Calculated properties

Task: estimate the scalar-relativistic LDA result for the Br + Sn system (two neutral atoms in free space) (lowest electronic state found, relative to the separate atoms) (remark: not checked against measurements).
Answer: interatomic potential energy U(r) at r = 1.3 Å 55.28 eV, interatomic potential energy U(r) at r = 1.4 Å 35.98 eV, interatomic potential energy U(r) at r = 1.5 Å 22.78 eV, interatomic potential energy U(r) at r = 1.6 Å 13.69 eV, interatomic potential energy U(r) at r = 1.8 Å 3.174 eV and interatomic potential energy U(r) at r = 2 Å -1.610 eV

Task: estimate the r2SCAN ΔSCF result for P incorporated on the Si sublattice in beta-silicon nitride in P6_3/m (charge -1, atom: P with 3 N at 1.72 to 1.77 Å, part of the defect) (remark: such values missed their lab check, which had only other elements).
Answer: P 2p binding energy minus that of phosphorus substituting for silicon in charge state +1 -3.43 eV, P 2p BE shift due to initial-state effects, relative to the P-on-Si defect at q = +1 -3.35 eV and P 2p XPS shift due to final-state effects (referenced to phosphorus substituting for silicon in the +1 charge state) -0.08 eV

Task: estimate the r2SCAN+rVV10 result for the reaction O-H* + HfCl4 → O-HfCl3* + HCl at a full inhibitor layer of butanethiol (bound by BuSH + OH* → C4H9S* + H2O; 2.7 per nm²) on amorphous TiO2 with 4.1 OH per nm² (1.46 nm² cell) (remark: an unconfirmed saddle; one patch of a glass that a learned potential made).
Answer: TS bond length of the reacting H–Cl pair 1.35 Å, TS bond length of the reacting Hf–O pair 2.08 Å, TS bond length of the reacting O–H pair 1.68 Å and TS bond length of the reacting Hf–Cl pair 3.08 Å

Q: What does RPBE give for RuAl (CsCl prototype), Σ5 (310)[001] symmetric tilt GB, S on Al site (one solute atom per 0.84 nm²) (remark: not checked against measurements)?
A: The effect of solute on work of separation, per solute atom, Rice-Wang (positive = cohesion-enhancing, negative = embrittling), ground-state solute site on either fracture surface is -1.00 eV.

Q: What does RPBE//r2SCAN+rVV10 give for the reaction HF(g) → HF(surface, split or whole) on hydroxylated m-HfO2(001) (7.6 bridging OH/nm²) after adsorption of 3.8 HF/nm² (1.05 nm² cell) (remark: not checked against measurements)?
A: The mean differential reaction energy over the range from zero to this coverage is -0.90 eV and the incremental reaction energy, averaged from 1.9 per nm² up to this coverage is -0.82 eV.

Task: estimate the hybrid DFT (HSE06) result for In on Ga's site in β-Ga2O3 in C2/m (in its lowest form at each charge) (remark: not checked against measurements).
Answer: lowest principal value of the force dipole tensor at defect charge q = 0 (positive when it dilates the crystal) 8.3 eV, middle principal value of the elastic dipole tensor Pij at q = 0 (positive = expands the crystal) 9.8 eV and elastic dipole tensor, max. principal value (q = 0, > 0 for expansion) 11.1 eV

Q: What does DFT (r2SCAN) give for ZrO2 in the antipolar Pbca phase with Ge substituting on 3.12% of cation sites and uncompensated V_O on 3.12% of O sites (stress-free, one quasi-random Zr31GeO62 cell) (remark: not checked against measurements)?
A: The shortest pseudocubic lattice parameter is 5.037 Å, the pseudocubic lattice parameter bpc, with apc ≤ bpc ≤ cpc is 5.108 Å and the long-axis lattice parameter of the pseudocubic cell is 5.274 Å.

Q: What does transition-state theory on r2SCAN+rVV10 give for the reaction Si-O + HF → Si-F + H-O of one molecule with one Si-O bond in ordinary-density a-SiO2 constructed with a bond-switching algorithm (at one 1.61 Å bond picked as typical, with the attacked Si bonded to 4 O, and the leaving O to 2 Si at an angle of 141° to the bond) (remark: not checked against measurements; the glass is a bond-switching model; the highest of 2 saddles; no tunnelling or back reaction)?
A: The base-10 logarithm of the ZPE-inclusive rate prefactor in s⁻¹ at 25 °C is 12.8, the log₁₀ of the elementary-step rate constant in s⁻¹ once the molecule has reached the bond, at 400 °C is 1.1, the log10 per-bond rate (s⁻¹, equilibrated with 1 bar of gas, 400 °C) is -3.4, the base-10 logarithm of the ZPE-inclusive rate prefactor in s⁻¹ at 400 °C is 12.2, the log₁₀ of the elementary-step rate constant in s⁻¹ once the molecule has reached the bond, at 900 °C is 5.6 and the log10 per-bond rate (s⁻¹, equilibrated with 1 bar of gas, 900 °C) is 0.4.

Q: What does optB88-vdW//rev-vdW-DF2 give for the ScBr3 + AlCl2 → AlBrCl2 + ScBr2 reaction with all species adsorbed on Al/Sc-terminated Al3Sc(111) (remark: the same calculation in rev-vdW-DF2 missed its lab check; the barrier may be too low, as DFT didn't follow the whole path; the top lies below the separated reactants or products)?
A: The activation energy Ea (reference: reactants adsorbed separately) is 0.59 eV.

Q: What does rev-vdW-DF2 give for Ta substituting for Pt in free-standing monolayer 1T-PtSe2 (remark: not checked against measurements)?
A: The formation energy when neutral (from bcc Ta and fcc Pt) is -0.43 eV.

Q: What does ωB97M-V/SMD//B3LYP-D4 with no outer waters give for Co(NH3)5(OH)²⁺ (aq) (octahedral, singlet)?
A: The Co IAO atomic charge is 1.33 e, the average IAO charge per NH3 ligand is 0.26 e, the IAO partial charge of the OH ligand is -0.63 e and the q_IAO(most positive H) is 0.368 e.

Q: What does DFT (PBEsol) give for an O atom in an interstitial site of the asymmetric 77° (9 -5 -4 -3)/(-3 8 -5 -7) GB in hcp Ru (site ranked 47 of 116 from the most stable by a learned potential, 1.09 solute atoms per nm²) (remark: not checked against measurements)?
A: The segregation energy relative to the most stable bulk Ru site (negative = bound) is -1.06 eV.

Q: What does scalar-relativistic r2SCAN give for the Si + Ti system (two neutral atoms in free space) (lowest electronic state found, classical scattering by the repulsive part of the potential, Ti striking Si at rest, by laboratory energy) (remark: not checked against measurements)?
A: The −(1/N)(dE/dx)_n at E = 270 eV is 398 eV Å², the −(1/N)(dE/dx)_n at E = 811 eV is 693 eV Å², the −(1/N)(dE/dx)_n at E = 2704 eV is 1020 eV Å² and the −(1/N)(dE/dx)_n at E = 8113 eV is 1360 eV Å².

Task: estimate the ωB97M(2)//PBE0-D3(BJ) result for the gas-phase reaction AlMeCl2(PMe3) → AlMeCl2 + PMe3 (remark: this method missed its lab check).
Answer: ΔH_diss(298 K) of the bond 122.3 kJ/mol

Q: What does harmonic transition-state theory on optB88-vdW//rev-vdW-DF2 give for the reaction PH3* → PH2* + H* on Rh(211) (remark: the same calculation in rev-vdW-DF2 missed its lab check on barriers; the saddle is mainly another motion than the bond's breaking)?
A: The log10 k_fwd (s⁻¹) at 200 °C is 10.4, the log10 k_fwd (s⁻¹) at 300 °C is 10.7, the log10 k_fwd (s⁻¹) at 400 °C is 11.0, the log10 of the reverse rate constant in s⁻¹ at 300 °C, per site at unit coverages is 3.1 and the reactive sticking coefficient at 300 °C (log10) is 0.0.

Task: estimate the r2SCAN+rVV10 result for antipolar orthorhombic (Pbca) Hf0.5Zr0.5O2 with Cd on 6.25% of the cation sites and compensating vacancies on 3.12% of the O sites (stress-free, one quasi-random Hf15Zr15Cd2O62 cell) (remark: not checked against measurements).
Answer: calculated VBM–CBM gap (counting any defect levels) 3.7 eV

Q: What does CCSD(T)//ωB97X-D3(BJ) give for the gas-phase dissociation Al2Me6 → AlMe3 + AlMe3 (remark: not checked against measurements)?
A: The bond dissociation energy at 0 K is 0.84 eV.

Task: estimate the optB88-vdW//rev-vdW-DF2 result for the reaction CF3* → CF2* + F* on W(110) (remark: not checked against measurements).
Answer: ΔrE for separately adsorbed species -0.94 eV

Q: What does optB88-vdW//rev-vdW-DF2 give for SiH3SiH* → SiH3* + SiH* on the Si-terminated C49-TiSi2(021) surface (a < c < b) (remark: not checked against measurements)?
A: The ΔrE for separately adsorbed species is -0.69 eV.

Task: estimate the r2SCAN+rVV10 result for the reaction Sn* + F* + Hacac(g) → Sn(acac)* + HF(g) at a top Sn atom (originally bonded to 6 F) on SnF4(001) facet (1.65 nm² cell) (remark: not checked against measurements).
Answer: ΔE_rxn for the ligand-uptake step -0.60 eV

Task: estimate the DFT (r2SCAN) result for the F_O defect in a-In-Ga-Zn-O with a cation ratio of In:Ga:Zn = 3:2:1 (charge +1, as a fluoride ion, with F bonded to In at 2.21 Å, In at 2.29 Å, In at 2.31 Å) (remark: a learned potential made the glass).
Answer: highest harmonic frequency from a partial Hessian of the defect atoms only 321 1/cm and Bader charge on that F atom -0.79 e

Q: What does optB88-vdW//rev-vdW-DF2 give for SiCl3 adsorbed on the Cu(111) surface (remark: the same calculation in rev-vdW-DF2 missed its lab check)?
A: The formation energy taking HCl(g), SiH4(g) and H2(g) as reference states is -3.25 eV.

Task: estimate the RPBE//rev-vdW-DF2 result for the reaction Mo((CH3)3CN)* → Mo* + (CH3)3CN* on Si-terminated hexagonal MoSi2(10-11) (remark: this method puts whole depositions too far uphill).
Answer: ΔrE for separately adsorbed species 0.65 eV

Q: What does r2SCAN+rVV10 give for layered hexagonal (held flat) AlN with Zn on 25% of the cation sites and V on 12.5% of the cation sites (stress-free, one quasi-random Al30Zn12V6N48 cell) (remark: not checked against measurements)?
A: The total energy relative to the wurtzite structure is 182.0 meV per formula unit.

Q: What does r2SCAN on r2SCAN+rVV10 geometries give for the reaction Si-C + NH3 → Si-NH2 + H-C of one molecule with one Si-C bond in a-SiC:H with 42 at.% H (modeled as Si40C44H60) (at one 1.88 Å bond picked as typical, with the attacked Si bonded to 4 C, and the leaving C to 2 H and 2 Si at angles of 107°, 108° and 111° to the bond) (remark: barely checked against measurements; the glass is a bond-switching model; probably about 0.2 eV too low, to judge by coupled cluster on molecules)?
A: The transition-state energy relative to the gas-phase molecule and pristine glass is 3.76 eV and the activation energy relative to the molecule's lowest-energy state next to the bond is 3.89 eV.

Q: What does DFT (r2SCAN) give for layered hexagonal AlN alloyed with Sc (16.7% of the cation sublattice), flat layers imposed (clamped to the wurtzite phase's (0001) plane at +3% biaxial strain, one quasi-random Al40Sc8N48 cell) (remark: not checked against measurements)?
A: The a-axis lattice parameter is 3.279 Å and the c is 4.320 Å.

Task: estimate the r2SCAN+rVV10 result for the band of the Ge-H stretch of GeH bonded to three Ge (3 modes per cell) at the reacting site before the step Ge-H* + MoO2Cl2 → Ge-MoO2Cl* + HCl on H-terminated Ge(100)-(2×1) (one H per dimer atom) (1.3 nm² cell) (remark: not checked against measurements; this method's intensities are noisy on Si and Ge, and weak ones by twofold or more).
Answer: infrared intensity per cell for polarization perpendicular to the surface 88 km/mol

Task: estimate the ωB97M-V/C-PCM//B3LYP-D4 result for the scission of the Si-N bond of Si(NHSiH3)2(NH2)-NHSiH3 (a Si3N4 model cluster) by HF2⁻ in aqueous solution (3 further explicit waters, etchant at 1 mol/L, associative path) (remark: this method missed its lab check; the change with temperature is unreliable; probably overstates the barrier, as another protonated group would leave first; ωB97M-V's Si-N barriers are far below those from measured etch rates).
Answer: log10 of the Eyring rate constant per bond (s⁻¹) at 80 °C and 1 M etchant 1.6

Task: estimate the r2SCAN+rVV10 result for Hf(NEt2)4 adsorbed on TiN(111), with a full layer of O in the places of the next N (coverage 0.68 per nm², intact) (remark: not checked against measurements; an idealized termination; a bond of the surface opens).
Answer: adsorption energy E_ads (negative = exothermic) -2.07 eV

Q: What does DFT (PBEsol) give for Be/Zr co-substituted wurtzite AlN with cation-site fractions of 16.7% Be and 16.7% Zr (stress-free, one quasi-random Al32Be8Zr8N48 cell) (remark: the same calculation in r2SCAN+rVV10 missed its lab check)?
A: The thickness-mode electromechanical coupling coefficient kt² is 13.1 %.

Q: What does DFT (r2SCAN) give for an O atom (bonded to 2 In and 1 Zn; 3.22 Å from the defect) at interstitial H (charge -1; as H on metal; nearest metals In at 1.8 Å, Zn at 2.0 Å, Zn at 2.5 Å, Ga at 3.2 Å and Zn at 3.2 Å) in a-InGaZnO4 obtained at a quenching rate of 270 K ps⁻¹ (remark: not checked against measurements; a learned potential made the glass; usually not the lowest form at this charge; includes a lasting rearrangement of the glass; without the cell's charged background, about 0.2 eV higher per unit of positive charge; with the core hole its sign may differ)?
A: The initial-state ΔBE(O 1s) vs. the O mean in the defect-free film is -0.78 eV and the O 1s binding energy shift in the initial-state approximation, relative to the same atom without the defect is -0.29 eV.

Q: What does LC-ωPBE-D3(BJ)/SMD//B3LYP-D4 give for Ga(OH)2(H2O)–AsH2 + H2O (aqueous Ga–As cleavage, GaAs cluster model) (6 further explicit waters, in pure water, hydrolysis) (remark: this method missed its lab check; the change with temperature is unreliable; the metal has fewer neighbors than in many solids, so may react far more easily than its film; the metal may hold too few waters; ωB97M-V's barriers on metals are below measured ones)?
A: The log₁₀(k_TST/s⁻¹) per bond (pure H₂O, 80 °C) is 3.2 and the log₁₀(k_TST/s⁻¹) per bond (pure H₂O, 160 °C) is 3.0.